| compound | space group | case | method | remark | formation energy E$_{f}$ [eV] |
|---|---|---|---|---|---|
| HgCdSTe | Pm, #6 | neutral $\mathrm{Te_{S}}$ (next to 2 Cd and 2 Hg), 24-atom cell, from the pure elements | DFT (PBEsol) | - | 0.37 |
| SrCuTeO6 | P312 | neutral Te interstitial, 27-atom cell, from the pure elements | SevenNet-l3i5 (machine-learned potential) | - | -3.10 |
| InZnPt$_{2}$Sr | I$\bar{4}$m2, #119 | neutral $\mathrm{In_{Sr}}$, 25-atom cell, from the pure elements | PET-MAD-S 1.6 (machine-learned potential) | - | 2.36 |
| ordered Sn$_{0.5}$Ge$_{0.25}$Si$_{0.25}$ | P$\bar{3}$m1, #164 | neutral $\mathrm{V_{Si}}$, 32-atom cell, from the pure elements | PET-OMat-S (machine-learned potential) | - | -0.23 |
| Th$_{7}$Te$_{12}$ | P$\bar{6}$, #174 | neutral $\mathrm{V_{Te}}$ (site 1 of 4), 38-atom cell, Te-rich | PET-MAD-S 1.6 (machine-learned potential) | - | 3.27 |
| GaIn$_{5}$P$_{2}$Sb$_{4}$ | Cm, #8 | neutral $\mathrm{Cu_{i}}$, 24-atom cell, from the pure elements | r2SCAN meta-GGA | - | 1.50 |
| Pd$_{2}$O$_{3}$ | Cmmm, #65 | neutral $\mathrm{C_{i}}$, 30-atom cell, Pd-rich | SG4 | doubtful: it includes the strain energy of another functional's geometry | 1.60 |
| ordered Ta$_{0.5}$Nb$_{0.5}$C | P$\bar{6}$m2, #187 | neutral $\mathrm{Nb_{i}}$, 32-atom cell, from the pure elements | DFT (PBEsol) | doubtful | 4.16 |
| SnSi$_{11}$ | P31m, #157 | neutral $\mathrm{H_{i}}$, 36-atom cell, Si-rich | MACE-MPA-0 (machine-learned potential) | - | 0.85 |
| CuBaAsS$_{4}$ | I$\bar{4}$, #82 | neutral $\mathrm{V_{As}}$, 28-atom cell, from the pure elements | r2SCAN meta-GGA | - | 2.70 |
| TaHfSe | P4/nmm, #129 | neutral $\mathrm{Se_{i}}$, 24-atom cell, from the pure elements | r²SCAN+D3(BJ) | - | 2.30 |
| Ti$_{8}$C$_{4}$O$_{3}$ | C2/m, #12 | neutral $\mathrm{V_{C}}$ (site 3 of 3), 30-atom cell, from the pure elements | MACE-MPA-0 (machine-learned potential) | - | 1.61 |